Crystal; Functional; Remark; Result
lone Pt adatom on an octahedrally coordinated (1T) ZrS2 monolayer; r2SCAN+rVV10; -; "minimum adatom–S distance in the ground-state adsorption geometry 2.32 Å; perpendicular height over the clean surface's highest atom, in the most favorable site 0.53 Å; net Bader charge at the lowest-energy adsorption site -0.17 e; absolute value of the Hirshfeld-projected spin moment on the adatom, most stable site 0.00 Bohr magnetons"
lone In adatom on an octahedrally coordinated (1T) HfS2 monolayer; r2SCAN+rVV10; may depend on the cell and k-mesh; "dTS(ad–S), shortest, lowest-barrier hop 2.80 Å; adatom height at the transition state of the easiest hop, relative to the clean surface's outermost atom 2.10 Å; Bader charge at the transition state for the most favourable hop 0.74 e; abs(ms) of the adatom from Hirshfeld partitioning, saddle point of the lowest-barrier hop 0.00 Bohr magnetons"